DFT results

We ran r2SCAN+rVV10 on In substituting for Mn (8-fold site) in La3Mn2Sb3O14 (R-3m) (1 in 4) (remark: doubtful: the moment doesn't fit the electron count, so bands are partly filled on this k-mesh) and found that its cell spin magnetic moment is 15.56 μB and its maximum local spin moment is 4.400 μB.
We ran HISS on rhombohedral W<sub>6</sub>Ag(10-10) surface (R-3, No. 148) (3.4 Å thick) and found that its E<sub>vac</sub> − E<sub>F</sub> is 4.81 eV.
We ran TPSSh on a substitutional Ca impurity at the Na site (Ca<sub>Na</sub>) (site 2 of 2) in rhombohedral Na<sub>3</sub>Sn<sub>2</sub>F<sub>6</sub>Cl (R-3c, No. 167) (1-in-6 replacement) and found that its theoretical occupied-unoccupied gap is 0.000 eV.
We ran HSE06 on a substitutional Cr impurity at the Cu site (Cr<sub>Cu</sub>) in infinite-layer SrCuO<sub>2</sub> (P4/mmm, No. 123) (1-in-8 replacement) and found that its DOS within ~0.4 eV of E<sub>F</sub> is 0.002 states/eV per atom and its cell spin magnetic moment is 5 μB.
When tetragonal ZrTaV<sub>2</sub>Ge<sub>2</sub> (P4mm, No. 99) is calculated with mBEEF, the DOS within ~0.4 eV of E<sub>F</sub> is 0.456 states/eV per atom.
We ran r2SCAN on trigonal PdNiIn<sub>2</sub>Bi (P3m1, No. 156) and found that its unit-cell edge length a is 4.481 Å and its c-axis length is 5.921 Å.
When Ta3Mo (Fm-3m) is calculated with r2SCAN, the DOS within ~0.4 eV of E<sub>F</sub> is 1.078 states/eV per atom.
We ran HSE06 on orthorhombic Nb<sub>3</sub>N(100) surface (Pnma, No. 62) (13.7 Å thick) and found that its E<sub>vac</sub> − E<sub>F</sub> is 3.58 eV.
We ran EV93 on arsenopyrite-type FeAsTe(110) surface (8.2 Å thick) and found that its maximum local spin moment is 2.722 μB.
We ran r2SCAN on the (001) surface of Ta2V2C3 (C2/m) (10.0 Å film) and found that its surface formation energy is 2.39 J/m².
When orthorhombic Ag<sub>2</sub>SnS<sub>2</sub>Se(100) surface (Cmc2<sub>1</sub>, No. 36) (6.1 Å thick) is calculated with r2SCAN+D3(BJ), the surface formation energy is 0.33 J/m².
We ran HISS on cubic Rb<sub>2</sub>ReBr<sub>6</sub>(111) surface (Fm-3m, No. 225) (12.1 Å thick) (remark: not the ground state) and found that its electron affinity is 3.48 eV.
When monoclinic Ge<sub>2</sub>Si<sub>3</sub>(001) surface (C2/c, No. 15) (9.3 Å film with H-terminated surfaces) is calculated with HSE06, the theoretical band gap is 2.01 eV.
We ran PBEsol on a substitutional Ru impurity at the Ni site (Ru<sub>Ni</sub>) in B2 NiAl (1-in-16 replacement) and found that its DOS within ~0.4 eV of E<sub>F</sub> is 0.447 states/eV per atom.
When a substitutional Mn impurity at the Fe site (Mn<sub>Fe</sub>) (site 2 of 5) in orthorhombic Fe<sub>7</sub>CoB<sub>4</sub> (Amm2, No. 38) (1-in-21 replacement) is calculated with PET-OMat-S (machine-learned potential), the substitution energy is -0.02 eV.
When a substitutional C impurity at the B site (C<sub>B</sub>) (6-fold site) in hexagonal ZrIr<sub>3</sub>B<sub>4</sub> (P6<sub>3</sub>/m, No. 176) (1-in-16 replacement) is calculated with r2SCAN, the substitution energy is 2.58 eV.
We ran WC on hexagonal TaIrAl (P-62m, No. 189) and found that its DOS within ~0.4 eV of E<sub>F</sub> is 0.430 states/eV per atom.
When a neutral B interstitial in LaAu4Sb (F-43m) (24-atom cell) is calculated with PBEsol, the DOS within ~0.4 eV of E<sub>F</sub> is 0.387 states/eV per atom.
When orthorhombic ScTaCo<sub>2</sub>Bi<sub>2</sub>(100) surface (Pmn2<sub>1</sub>, No. 31) (8.6 Å thick) is calculated with r2SCAN, the mean nearest-neighbour distance is 2.495 Å, the film thickness measured between the outermost atomic centers is 7.064 Å and the minimum interatomic distance is 2.358 Å.
We ran r2SCAN+SOC on tetragonal Au<sub>3</sub>AgCu<sub>2</sub>(110) surface (P4/mmm, No. 123) (8.0 Å thick) and found that its E<sub>vac</sub> − E<sub>F</sub> is 4.85 eV.
When orthorhombic InGaSe<sub>3</sub> (Cmc2<sub>1</sub>, No. 36) is calculated with LDA, the hole effective mass (harmonic mean over directions) is 0.596 m₀.
We ran r2SCAN+SOC on tetragonal MgY<sub>2</sub>Se<sub>3</sub> (I4/mmm, No. 139) and found that its DOS within ~0.2 eV of E<sub>F</sub> is 0.286 states/eV per atom.
When orthorhombic Fe<sub>2</sub>CoNi<sub>3</sub> (Cmmm, No. 65) is calculated with PBEsol, the formation energy from the elements is -0.05 eV/atom.
We ran PBEsol on neutral antisite Pd on the Pt sublattice (Pd<sub>Pt</sub>) in orthorhombic Fe<sub>4</sub>PtPd<sub>3</sub> (Pmma, No. 51) (supercell of 32 atoms) and found that its DOS within ~0.4 eV of E<sub>F</sub> is 0.793 states/eV per atom, its spin polarisation of the electronic states near the Fermi level is -53.53 %, its cell spin magnetic moment is 51.29 μB and its maximum local spin moment is 2.940 μB.